DFT results

tetragonal Bi1 In4 Te2 (I41/amd, No. 141) was studied in r2SCAN+rVV10, where its density of states at the Fermi level with spin-orbit coupling equals 0.40 per eV per atom.
Sn2TeBr2 (R-3m) was studied in r2SCAN+rVV10, where its electron band mass equals 0.27 m₀.
CaRuO3 (P6322) was studied in DFT-r2SCAN, where its intraband plasma frequency equals 2.55 eV, its rms band velocity at the Fermi level equals 3.42 ×10⁵ m/s, its ρλ equals 29.1 ×10⁻¹⁶ Ω m², its ħω_p,min equals 0.15 eV, its max. plasma freq. equals 4.40 eV and its figure of merit ρλ along the optimal transport axis equals 9.76 ×10⁻¹⁶ Ω m².
Within DFT-r2SCAN, orthorhombic Ba2 In1 Tl1 (Amm2, No. 38) is found to have an intraband plasma frequency of 2.00 eV, an rms band velocity at the Fermi level of 4.90 ×10⁵ m/s, a ρλ of 65.9 ×10⁻¹⁶ Ω m², a ħω_p,min of 1.92 eV, a max. plasma freq. of 2.05 eV and a figure of merit ρλ along the optimal transport axis of 64.8 ×10⁻¹⁶ Ω m².
Within DFT-r2SCAN, cubic O2 Si1 (I-43m, No. 217) is found to have a shortest Si–O bond length of 1.61 angstrom.
Within r2SCAN+rVV10, triclinic C19H16N2O4 (P1, No. 1) is found to have a hull distance of 199 meV/atom, a cohesive energy per atom of 5.20 eV/atom and a theoretical density of 1.51 g/cm3.
monoclinic Bi1 La4 P1 S2 (P2/m, No. 10) was studied in r2SCAN+rVV10, where its G equals 41.1 GPa, its modulus of elasticity in tension equals 104 GPa, its Poisson coefficient equals 0.26, its theoretical density equals 6.25 g/cm3, its bulk modulus of elasticity equals 73.2 GPa and its universal elastic anisotropy (AU) equals 1.4.
monoclinic Cu1 La1 Te2 (P21/c, No. 14) was studied in r2SCAN+rVV10, where its V/N equals 27.7 Å³ per atom.
Within DFT-r2SCAN, tetragonal Bi2 Ga2 Zn1 (P4/mbm, No. 127) is found to have a stiffness matrix element C11 of 69.8 GPa, a stiffness matrix element C12 of 56.0 GPa, a stiffness matrix element C13 of 42.8 GPa, a stiffness matrix element C33 of 50.3 GPa, a stiffness matrix element C44 of 10.0 GPa and a stiffness matrix element C66 of 0.0 GPa.
Within DFT-r2SCAN, Ba2Au3Sn4Sb (P-4m2) is found to have a Ba 5p electron count per atom (filled states) of 6.0, an occupied Ba 5p band centre relative to EF of -14.10 eV, an Au 5d electron count per atom (filled states) of 9.7, an occupied Au 5d band centre relative to EF of -4.85 eV, a Sn 5s electron count per atom (filled states) of 1.7 and an occupied Sn 5s band centre relative to EF of -7.27 eV.
Within DFT-r2SCAN, La2AuS4 (P21/c) is found to have a calculated Eg^dir (with SOC) of 2.07 eV.
Within DFT-r2SCAN, Y3Sc2S7 (C2/m) is found to have a stiffness matrix element C11 of 137 GPa, a stiffness matrix element C12 of 54.7 GPa, a stiffness matrix element C13 of 61.5 GPa, a stiffness matrix element C22 of 172 GPa, a stiffness matrix element C23 of 49.6 GPa and a stiffness matrix element C33 of 138 GPa.
Within DFT-r2SCAN, LaY2In (P4/mmm) is found to have an In 5s electron count per atom (filled states) of 1.2, an occupied In 5s band centre relative to EF of -5.66 eV, an In 5p electron count per atom (filled states) of 2.3 and an occupied In 5p band centre relative to EF of -1.84 eV.
monoclinic Fe4 Pd5 Rh1 (C2/m, No. 12) was studied in DFT-r2SCAN, where its shortest Fe–Pd bond length equals 2.60 angstrom and its shortest Fe–Rh bond length equals 2.65 angstrom.
Within DFT-r2SCAN, SrCa3Si2 (Pmc21) is found to have a m*_DOS (electrons) of 0.38 m₀, a CB effective density of states at 300 K of 5.8e+18 per cm³, a spacing of the two lowest CBs of 0.68 eV, a mh* of 0.72 m₀, a mh* (DOS) of 1.3 m₀ and an effective density of states for holes at T = 300 K of 3.9e+19 per cm³.
orthorhombic Al4 Au1 Co1 Y2 (Amm2, No. 38) was studied in DFT-r2SCAN, where its Y 4d electron count per atom (filled states) equals 2.1, its occupied Y 4d band centre relative to EF equals -2.20 eV, its Co 3d electron count per atom (filled states) equals 8.0, its occupied Co 3d band centre relative to EF equals -1.38 eV, its Au 5d electron count per atom (filled states) equals 9.5 and its occupied Au 5d band centre relative to EF equals -6.09 eV.